First-principles data

We ran r2SCAN on V$_{5}$C$_{2}$ (C2/c, #15) and found that its magnetization M is 0.0 Bohr magnetons per atom.
We ran r2SCAN on Ba$_{3}$CrO$_{5}$ (I4/mcm, #140) and found that its magnetization M is 0.0 Bohr magnetons per atom.
We ran r2SCAN+U on YMnFeO$_{5}$ (Pbam, #55) and found that its ΔH$_{f}$ is -2.5 eV per atom.
When CaHgZn$_{2}$S$_{4}$ (I$\bar{4}$2m, #121) is calculated with r2SCAN, the calculated E$_{g}$ is 2.0 eV.
When Ba$_{4}$OF$_{6}$ (111) (P$\bar{4}$2m, #111) is calculated with r2SCAN, the γ$_{surf}$ is 0.4 J/m².
We ran r2SCAN+rVV10 on Ga2GeTe (I-42d) and found that its shear modulus G is 34 GPa and its Young's modulus is 84 GPa.
When B2 TiAl (110) (Pm$\bar{3}$m, #221) is calculated with r2SCAN, the γ$_{surf}$ is 1.7 J/m².
When ThCo$_{2}$H$_{6}$ (P6/mmm, #191) is calculated with the RPA on the volume (on r2SCAN's orbitals), the V$_{0}$ (RPA) is 7.79 A^3/atom.